Simulation summary

ScIn₂AlN₄ (space group I-4); DFT (LDA); atomic volume 13 Å³/atom
Yb₂Ag₃RuSi₄ (space group C222); DFT (r2SCAN); atomic volume 18 Å³/atom
InGa₃Te₃Se (space group P3m1), (0001) biaxial strain, ε = -1.5%; rVV10; atomic volume 31 Å³/atom
Zr₂As₂TeSe (space group Imm2); DFT (PBEsol); atomic volume 21 Å³/atom